Calculated properties

Within DFT (r2SCAN), Ca1 Cu1 P2 Pd1 (No. 119) is found to have a bulk elastic modulus of 111 GPa.
In2 Mg2 Rh3 (No. 166) was studied in DFT (r2SCAN), where its worst-axis ρ<sub>0λ</sub> equals 17.2 ×10⁻¹⁶ Ω m².
Within r²SCAN+rVV10 shifted to the HSE06 gap, Cd4 S1 Te3 (No. 25) is found to have a static refractive index n(0) of 2.62, a high-frequency dielectric constant ε<sub>∞</sub> of 6.87, a n(589 nm) of 2.86, a static electronic birefringence of 0.015, a birefringence (λ = 589 nm) of 0.088 and a photon energy at which the direct absorption coefficient reaches 1 μm⁻¹ of 1.51 eV.
C<sub>4</sub>H<sub>12</sub>GaNO (No. 14) was studied in r²SCAN+rVV10, where its N 2p electron count per atom (filled states) equals 2.9, its nitrogen 2p band centre (filled states only, valence band top at zero) equals -5.45 eV, its H 1s electron count per atom (filled states) equals 0.7, its hydrogen 1s band centre (filled states only, valence band top at zero) equals -5.62 eV, its Ga 4s electron count per atom (filled states) equals 0.8 and its gallium 4s band centre (filled states only, valence band top at zero) equals -5.76 eV.
Sc6SnSi2Se3 (C2/m) was studied in DFT (r2SCAN), where its shortest Sc–Si bond length equals 2.69 angstrom, its shortest Sc–Se bond length equals 2.72 angstrom and its shortest Sc–Sn bond length equals 2.84 angstrom.
Bi1 Rh4 Sc3 (No. 166) was studied in DFT (r2SCAN), where its free-carrier plasma energy without interband screening equals 2.98 eV, its lowest of the three principal unscreened plasma energies equals 2.86 eV, its lowest volume plasmon energy E<sub>p</sub> equals 12.41 eV, its solar absorptance of an opaque sample equals 47 %, its visible light transmission (VLT) through a 10 nm film equals 26 % and its width of the photon-energy range with hyperbolic dispersion equals 0.00 eV.
copper difluoride (No. 65) was studied in DFT (r2SCAN), where its electron mass parallel to the c-axis equals 1.3 m0, its electron effective mass along the a axis equals 1.5 m0 and its electron m* (∥ b) equals 9.6 m0.
Within r²SCAN+rVV10, MgGaBi2 (P4/mmm) is found to have a reflectance at 450 nm of 74 %, a reflectance at 550 nm of 62 %, a reflectance at 633 nm of 65 % and a reflectance at 650 nm of 67 %.